DFT results

According to DFT-PBEsol, Sc4ZrP5 (space group P63/mmc, #194) has a shear modulus of 68 GPa and a Young's modulus of 170 GPa.
According to DFT-r2SCAN, ThSi2 (space group P6/mmm) has a shear modulus of 50.4 GPa and a Young's modulus of 132 GPa.
At the DFT-r2SCAN level, Ca2Sc4SiS5 (space group P2/m, #10) shows a shear modulus of 59 GPa and a Young's modulus of 143 GPa.
According to DFT-r2SCAN, NaMoO2 (space group P-1) has a shear modulus of 104 GPa and a Young's modulus of 258 GPa.
At the DFT-r2SCAN level, BeCP2 (space group I-42d) shows a shear modulus of 124 GPa and a Young's modulus of 287 GPa.
According to DFT-r2SCAN, CoHfTe (space group F-43m, #216) has a shear modulus of 35 GPa and a Young's modulus of 97 GPa.
At the r2SCAN+rVV10 level, chalcopyrite BeCN2 (space group I-42d) shows a shear modulus of 309 GPa and a Young's modulus of 709 GPa.
According to r2SCAN+rVV10, AgBi5Te2 (space group R-3m) has a shear modulus of 18 GPa and a Young's modulus of 46 GPa.
At the DFT-r2SCAN level, ScMgBe2B8 (space group Amm2, #38) shows a shear modulus of 131 GPa and a Young's modulus of 317 GPa.
At the r2SCAN+U level, IrMoO4 (space group Cmmm, #65) shows a shear modulus of 100 GPa and a Young's modulus of 266 GPa.
At the DFT-r2SCAN level, tungsten aluminium boride MAB phase shows a shear modulus of 160 GPa and a Young's modulus of 395 GPa.
In the lab, BaMoO3 (Pm-3m) shows a shear modulus of 94 GPa (cubic perovskite). According to r2SCAN+rVV10, cubic perovskite BaMoO3 (space group Pm-3m, #221) has a shear modulus of 99 GPa and a Young's modulus of 253 GPa.
Experiment gives Ni5Si3 (phase not stated) a Young's modulus of 176.58 GPa. According to DFT-r2SCAN, Ni5Si3 (space group P63/mcm, #193) has a shear modulus of 66 GPa and a Young's modulus of 176 GPa.
At the DFT-r2SCAN level, YGa (space group Cmcm, #63) shows a shear modulus of 49 GPa and a Young's modulus of 121 GPa.
At the DFT-r2SCAN level, ScZrRu2 (space group Fm-3m, #225) shows a shear modulus of 83 GPa and a Young's modulus of 215 GPa.
At the r2SCAN+rVV10 level, AlP (aluminum monophosphide) (space group P63mc, #186) shows a shear modulus of 50 GPa and a Young's modulus of 128 GPa.